Simulation summary

r2SCAN+rVV10 with independent particles and HSE06's gap, at 589 nm gives β-GaS in P63/mmc (gap: HSE06, wavelength: 589, thickness: 500) a refractive index at 589 nm (for photon energies below the direct gap) of 2.63 and a birefringence at 589 nm (if below the direct band gap) of 0.021.
r2SCAN with independent particles and B3LYP's gap, at 589 nm gives Ga<sub>8</sub>N<sub>7</sub>O<sub>16</sub>PZn<sub>16</sub> in Pm (gap: own, wavelength: 589, thickness: 500) a refractive index at 589 nm (for photon energies below the direct gap) of 2.21 and a birefringence at 589 nm (if below the direct band gap) of 0.046.
r2SCAN+U with independent particles and HSE06's gap, at 589 nm gives AlFeO<sub>5</sub>P in P2<sub>1</sub>/c (gap: HSE06, wavelength: 589, thickness: 500) a refractive index at 589 nm (for photon energies below the direct gap) of 1.63 and a birefringence at 589 nm (if below the direct band gap) of 0.026.
r2SCAN with independent particles and HSE06's gap, at 589 nm gives delafossite copper indium oxide in R-3m (gap: HSE06, wavelength: 589, thickness: 500) a refractive index at 589 nm (for photon energies below the direct gap) of 2.15 and a birefringence at 589 nm (if below the direct band gap) of 0.195.